When one nitrogen atom introduced into the amorphous Ta₃₆Si₁₄N₅₀ structure (in one cell, at the most stable site, with nearby atoms Si 1.76, Ta 2.03, Ta 2.10, Ta 2.25 Å away, without zero-point energy) is calculated with r2SCAN (remark: not checked against measurements; the glass itself settled at a site, which makes this unsure; a learned potential made the glass), the solution energy at the most stable site (per atom, from N2 gas) is -1.68 eV.
We ran r2SCAN on one chlorine atom introduced into the amorphous WN structure (in one cell, at the most stable site, with nearby atoms W 2.40, W 2.40, N 2.52, N 2.68, W 3.05 Å away, without zero-point energy) (remark: not checked against measurements; the glass itself settled at a site, which makes this unsure; a most stable site has a host atom moved to another place, and a lower one may have been missed; a learned potential made the glass) and found that its solution energy at the most stable site (per atom, from Cl2 gas) is 0.05 eV.
We ran RPBE on rescaled r2SCAN geometries on one nitrogen atom introduced into the amorphous MoN structure (in one cell, at the most stable site, with nearby atoms Mo 1.99, Mo 2.12, Mo 2.18, Mo 2.21, Mo 2.26 Å away, without zero-point energy) (remark: not checked against measurements; a learned potential made the glass) and found that its solution energy at the most stable site (per atom, from N2 gas) is -0.35 eV.
We ran r2SCAN on one oxygen atom introduced into the amorphous WN structure (mean over cells, without zero-point energy) (remark: not checked against measurements; the glass itself settled at a site, which makes this unsure; a learned potential made the glass) and found that its solution energy at the most stable site (per atom, from triplet O2 gas) is -2.64 eV.
We ran RPBE on rescaled r2SCAN geometries on one chlorine atom introduced into the amorphous WSi₂ structure (mean over cells, without zero-point energy) (remark: not checked against measurements; the glass itself settled at a site, which makes this unsure; a site's energy may be too low, if the glass itself settled; a most stable site has a host atom moved to another place, and a lower one may have been missed; a learned potential made the glass) and found that its solution energy at the most stable site (per atom, from Cl2 gas) is 1.10 eV.
When one hydrogen atom introduced into the amorphous Ti₄₂Si₈N₅₀ structure (in one cell, at the most stable site, with nearby atoms Ti 1.91, Ti 1.94, Ti 2.16 Å away, without zero-point energy) is calculated with PBEsol on rescaled r2SCAN geometries (remark: not checked against measurements; a learned potential made the glass), the solution energy at the most stable site (per atom, from H2 gas) is -0.78 eV.
When one oxygen atom introduced into the amorphous MoN structure (in one cell, at the most stable site, with nearby atoms Mo 1.96, Mo 2.01, Mo 2.31 Å away, without zero-point energy) is calculated with r2SCAN (remark: not checked against measurements; a most stable site has a host atom moved to another place, and a lower one may have been missed; a learned potential made the glass), the solution energy at the most stable site (per atom, from triplet O2 gas) is -3.30 eV.
We ran RPBE on rescaled r2SCAN geometries on one chlorine atom introduced into the amorphous MoN structure (in one cell, at the most stable site, with nearby atoms Mo 2.45, Mo 2.46, Mo 2.52, Mo 2.63, N 2.67, N 2.67 Å away, without zero-point energy) (remark: not checked against measurements; a most stable site has a host atom moved to another place, and a lower one may have been missed; a learned potential made the glass) and found that its solution energy at the most stable site (per atom, from Cl2 gas) is 0.41 eV.
We ran PBEsol on rescaled r2SCAN geometries on an extra O atom in amorphous W4N (in one cell, at the most stable site, with nearby atoms W 2.05, W 2.06, W 2.10, W 2.16 Å away, without zero-point energy) (remark: not checked against measurements; a learned potential made the glass) and found that its solution energy at the most stable site (per atom, from triplet O2 gas) is -2.93 eV.
When one nitrogen atom introduced into the amorphous WSi₂ structure (mean over cells, without zero-point energy) is calculated with PBEsol on rescaled r2SCAN geometries (remark: not checked against measurements; a learned potential made the glass), the solution energy at the most stable site (per atom, from N2 gas) is -0.89 eV.
We ran PBEsol on rescaled r2SCAN geometries on one hydrogen atom introduced into the amorphous Pd₇₈Cu₆Si₁₆ structure (in one cell, at the most stable site, with nearby atoms Pd 1.81, Pd 1.83, Pd 1.86, Pd 2.23 Å away, without zero-point energy) (remark: the same calculation in r2SCAN missed its lab check on diffusion barriers; a lowest site has an imaginary mode, so a lower one may exist; a learned potential made the glass) and found that its solution energy at the most stable site (per atom, from H2 gas) is -0.33 eV.
We ran r2SCAN on one hydrogen atom introduced into the amorphous MoN structure (in one cell, at the most stable site, with nearby atoms N 1.03, N 2.16, Mo 2.34 Å away, without zero-point energy) (remark: not checked against measurements; a learned potential made the glass) and found that its solution energy at the most stable site (per atom, from H2 gas) is -0.36 eV.
We ran PBEsol on rescaled r2SCAN geometries on an extra H atom in amorphous Mo2C (mean over cells, without zero-point energy) (remark: not checked against measurements; a learned potential made the glass) and found that its solution energy at the most stable site (per atom, from H2 gas) is -0.30 eV.
When an extra N atom in amorphous TaN (in one cell, at the most stable site, with nearby atoms Ta 2.07, Ta 2.08, Ta 2.10, Ta 2.16, Ta 2.23 Å away, without zero-point energy) is calculated with RPBE on rescaled r2SCAN geometries (remark: not checked against measurements; a learned potential made the glass), the solution energy at the most stable site (per atom, from N2 gas) is -1.38 eV.
We ran RPBE on rescaled r2SCAN geometries on an extra O atom in amorphous Ta50N32O18 (in one cell, at the most stable site, with nearby atoms Ta 2.00, Ta 2.09, Ta 2.11, Ta 2.17 Å away, without zero-point energy) (remark: not checked against measurements; a learned potential made the glass) and found that its solution energy at the most stable site (per atom, from triplet O2 gas) is -3.68 eV.
When one chlorine atom introduced into the amorphous Ta₂N structure (in one cell, at the most stable site, with nearby atoms Ta 2.51, Ta 2.56, Ta 2.67, Ta 2.68, Ta 2.78, N 2.79 Å away, without zero-point energy) is calculated with RPBE on rescaled r2SCAN geometries (remark: not checked against measurements; the glass itself settled at a site, which makes this unsure; a most stable site has a host atom moved to another place, and a lower one may have been missed; a learned potential made the glass), the solution energy at the most stable site (per atom, from Cl2 gas) is -0.78 eV.
When one fluorine atom introduced into the amorphous Ti₄₂Si₈N₅₀ structure (in one cell, at the most stable site, with nearby atoms Ti 2.08, Ti 2.30, Ti 2.31, Ti 2.52 Å away, without zero-point energy) is calculated with PBEsol on rescaled r2SCAN geometries (remark: not checked against measurements; a learned potential made the glass), the solution energy at the most stable site (per atom, from F2 gas) is -4.44 eV.
When an extra H atom in amorphous Ti60Ni40 (in one cell, at the most stable site, with nearby atoms Ti 1.89, Ti 1.90, Ti 1.90, Ti 1.94 Å away, without zero-point energy) is calculated with r2SCAN (remark: this method missed its lab check on diffusion barriers; a learned potential made the glass), the solution energy at the most stable site (per atom, from H2 gas) is -0.83 eV.
When one fluorine atom introduced into the amorphous WSi₂ structure (in one cell, at the most stable site, with nearby atoms Si 1.68, Si 2.22, W 2.81 Å away, without zero-point energy) is calculated with RPBE on rescaled r2SCAN geometries (remark: not checked against measurements; a cell of the glass isn't fully settled; a learned potential made the glass), the solution energy at the most stable site (per atom, from F2 gas) is -1.74 eV.
When one oxygen atom introduced into the amorphous Ru₇₂B₂₈ structure (mean over cells, without zero-point energy) is calculated with PBEsol on rescaled r2SCAN geometries (remark: not checked against measurements; a learned potential made the glass), the solution energy at the most stable site (per atom, from triplet O2 gas) is -0.62 eV.
We ran r2SCAN on an extra H atom in amorphous Ni50Zr50 (in one cell, at the most stable site, with nearby atoms Zr 2.05, Zr 2.09, Zr 2.16, Zr 2.16 Å away, without zero-point energy) (remark: this method missed its lab check on diffusion barriers; a learned potential made the glass) and found that its solution energy at the most stable site (per atom, from H2 gas) is -0.83 eV.
When an extra C atom in amorphous TiSi (in one cell, at the most stable site, with nearby atoms Si 1.88, Ti 2.10, Ti 2.12, Ti 2.12, Ti 2.15, Ti 2.17 Å away, without zero-point energy) is calculated with r2SCAN (remark: not checked against measurements; a learned potential made the glass), the solution energy at the most stable site (per atom, from diamond) is -0.92 eV.
When one oxygen atom introduced into the amorphous TiSi structure (in one cell, at the most stable site, with nearby atoms Ti 1.94, Ti 1.98, Ti 1.99, Ti 2.02 Å away, without zero-point energy) is calculated with RPBE on rescaled r2SCAN geometries (remark: not checked against measurements; a learned potential made the glass), the solution energy at the most stable site (per atom, from triplet O2 gas) is -3.40 eV.
When one oxygen atom introduced into the amorphous Ta₄N₅ structure (in one cell, at the most stable site, with nearby atoms Ta 1.96, Ta 2.12, Ta 2.14 Å away, without zero-point energy) is calculated with RPBE on rescaled r2SCAN geometries (remark: not checked against measurements; a most stable site has a host atom moved to another place, and a lower one may have been missed; a learned potential made the glass), the solution energy at the most stable site (per atom, from triplet O2 gas) is -3.71 eV.